First-principles data

Compound & Symmetry & Case & Method & Volume [Å³/atom] \\
\hline
CsBe4P3 & P4/mmm & - & MACE-MPA-0 (machine-learned potential) & 17.0 \\
tetragonal Mn$_{6}$SiGeC$_{2}$ & I$\bar{4}$2m, No. 121 & +2% biaxial strain parallel to (001) & r²SCAN & 11.8 \\